a 6-layer stack of WS2 in AbA CaC AbA BcB CaC AbA stacking (sites lettered from the bottom, anions in capitals) was studied in rev-vdW-DF2 with spin-orbit coupling (remark: not checked against measurements), where its difference in mean electrostatic potential at the atomic sites (layer 2 minus layer 1, counted from the bottom) equals 67.9 mV, its difference in mean electrostatic potential at the atomic sites (layer 3 minus layer 2, counted from the bottom) equals -60.1 mV, its difference in mean electrostatic potential at the atomic sites (layer 4 minus layer 3, counted from the bottom) equals -60.7 mV, its difference in mean electrostatic potential at the atomic sites (layer 5 minus layer 4, counted from the bottom) equals -60.8 mV and its difference in mean electrostatic potential at the atomic sites (layer 6 minus layer 5, counted from the bottom) equals -68.5 mV.
an MFM capacitor at V = 0 (film: Pca21 Hf₀.₅Zr₀.₅O₂ (111), both electrodes: Ru (0001)) (6 cation planes thick, ordered alloy, hcp Ru strained to fit the film, abrupt single-domain model, polarization counted from cubic fluorite, with Sr in place of all the outermost cations and 1 O removed for each outermost cation at its top interface, polarized toward the top interface) was studied in RPBE on r2SCAN+rVV10 geometries (remark: not checked against measurements; rough, as the potential in the film isn't linear), where its shift in the top-electrode electron injection barrier, referenced to the stoichiometric interface equals 0.70 eV.
wurtzite Zn₀.₆₇Mg₀.₃₃O doped with Sn (4.17% of cation sites), charge-compensated by cation vacancies (4.17% of cation sites) (stress-free, one quasi-random Zn28Mg16Sn2O48 cell, uniform polarization reversal through the layered hexagonal structure) was studied in LDA (remark: the same calculation in r2SCAN+rVV10 missed its lab check; real films switch at far lower fields), where its theoretical intrinsic coercivity from the steepest slope of the polarization-reversal path, forward equals 5.3 MV/cm and its ideal coercive field from the steepest point of the switching energy profile, backward equals 6.5 MV/cm.
Within r2SCAN with semicore states, an O atom (bonded to 3 Ga at 1.85 to 1.92 Å) (the higher in coupling of 2 such) in amorphous-phase Ga₂O₃ (defect-free, quenched sample 6) (remark: such values missed their lab check; a learned potential made the glass) is found to have a nuclear quadrupole coupling constant C_Q of ¹⁷O of 6.40 MHz.